With PBEsol, we obtain for ZnMgSSe in R3m (1 GPa) (remark: without LO-TO splitting) a highest phonon wavenumber at q = 0 (without LO–TO splitting) of 388 1/cm.

With PBEsol, we obtain for Pb₃SnGe₈ in Cm a DOS near EF (about ±0.4 eV) of 0.254 states/eV per atom, a Hill-averaged shear modulus GH of 18.80 GPa, a Young's modulus (Voigt–Reuss–Hill average) of 50.04 GPa, a maximum phonon frequency at Γ (simulation cell) of 268.4 1/cm, a ν (Hill average) of 0.331 and a longitudinal sound velocity vl (polycrystalline) of 3.361 km s⁻¹.

Calculations on normal spinel Ga₂CuO₄ with r2SCAN yield a mean nearest-neighbour distance of 1.975 Å, a length of lattice vector a of 8.321 Å and an average nearest-neighbor distance around Ga (CN = 6) of 1.988 Å. In experiments on it, a = 8.304 Å (spinel).

Calculations on Cd₂MgSSe₂ in P3m1 with r2SCAN yield a formation energy of -0.96 eV atom⁻¹.

Calculations on Al₂GaAs₃ in C222 with PBEsol (remark: without LO-TO splitting) yield a highest phonon wavenumber at q = 0 (without LO–TO splitting) of 377 1/cm.

Calculations on Ir₄YSc in F-43m with LDA yield a DOS near EF (about ±0.2 eV) of 0.702 states/eV per atom.

With PBEsol, we obtain for AlAuS₂ in R-3m a computed smallest direct gap of 1.985 eV.

Calculations on Al₂In₂NP₃ in P3m1 with PBEsol (remark: without LO-TO splitting) yield a highest phonon wavenumber at q = 0 (without LO–TO splitting) of 515 1/cm.

With TASK, we obtain for LaSr₂SbO₆ in C2/m (remark: doubtful) a mh* (harmonic average over directions) of 1.787 m0.

With PBEsol, we obtain for Ga2Al2N3P in P3m1 (remark: without LO-TO splitting) a highest phonon wavenumber at q = 0 (without LO–TO splitting) of 702 1/cm.

Calculations on Au₈MnTi₃ in Immm with r2SCAN yield an average nearest-neighbor distance around Ti (CN = 10) of 2.817 Å.

With r2SCAN, we obtain for PtTiS₃Te in P3m1 a DOS near EF (about ±0.2 eV) of 0.333 states/eV per atom.

With r2SCAN+rVV10, we obtain for L12 TaCo3 in Pm-3m a DOS near EF (about ±0.4 eV) of 0.829 states/eV per atom.

Calculations on GaZn₂PN₄ in I-4 (ε_biax = +2% in the (001) plane) with PET-MAD-S 1.6 (machine-learned potential) yield a softest optical mode frequency at q = 0 (negative if unstable) of 175.0 1/cm.

Calculations on Ti₂SiC in P4/mmm (+1% [100] uniaxial strain, lateral dimensions fixed) with LDA (remark: without LO-TO splitting) yield a highest phonon wavenumber at q = 0 (without LO–TO splitting) of 561 1/cm.

With r2SCAN, we obtain for HgRuSrH₆ in R3m a computed bandgap energy of 2.39 eV.